Simulation summary

formula; space group; system; theory; remark; result
ScYO3; Pm-3m, no. 221; -; DFT (PBEsol); -; total energy with respect to the R-3c structure 389.7 meV/atom
SnTa2; P6_3/mmc, no. 194; -; SCAN; -; average volume per atom 19 Å³/atom
ordered Ga0.5Al0.5As; P3m1, no. 156; (0001) biaxial strain, ε∥ = +1.5%, ε⊥ = 0; DFT (PBEsol); -; "hole conductivity effective mass (directional harmonic mean) 0.148 m0; E_strained − E_unstrained 5.442 meV/atom; ⟨σ∥⟩ (tension positive) 2.487 GPa"
β-TaNO; P21/c; -3.6% uniaxial strain along [001], other dimensions held; CHGNet 0.3.0 (machine-learned potential); -; "E_strained − E_unstrained 13.35 meV/atom; uniaxial stress (tension positive) -10.04 GPa"
WTiO4; Cmmm; -3% uniaxial strain along [100], other dimensions held; DFT (PBE); -; "DOS within ~0.2 eV of EF 0.592 states/eV per atom; E_strained − E_unstrained 19.10 meV/atom; uniaxial stress (tension positive) -18.43 GPa"
ordered Ge1.5Si1.5N4; R-3m, no. 166; -; rSCAN; -; calculated smallest valence-to-conduction band gap at the same k-point 3.102 eV
Ga3Tl3Se5Te; Cm, no. 8; -; PET-OMAD-S+D3(BJ) (machine-learned potential); without LO-TO splitting; top zone-centre optical mode 259 cm-1
CrInO3; R3c, no. 161; biaxial ε∥ = +1%, (11-20) plane; DFT (PBE); -; average volume per atom 11 Å³/atom